Simulation summary

With optB88-vdW//rev-vdW-DF2, we obtain for HCOO adsorbed on the Ru(0001) surface with 1.3 preadsorbed EtCp ligands per nm² (1.59 nm² cell) (remark: the same calculation in rev-vdW-DF2 missed its lab check on clean surfaces; the clean surface's cell may differ in width) a change in adsorption energy from the clean surface (positive if weaker) of -0.10 eV.